Computed values

YAcNb2O8 (I-4, No. 82); DFT (r2SCAN); net moment 0.00 μB per atom
LiCrSe2 (P-3m1, No. 164); DFT (PBE); theoretical least direct gap 0.91 eV
Li2P2S6 (C2/m, No. 12); DFT (r2SCAN); theoretical band gap 2.12 eV
MnSeO3 (C2/m); r2SCAN+U; largest atomic moment 4.21 μB; magnetisation 0.00 T; lead of parallel spins over the best other order -62.2 meV per magnetic atom [measured: MnSeO3 (perovskite, Pnma): ordered moment 4.64 μB (for Mn, 2.6 K, neutron powder diffraction)]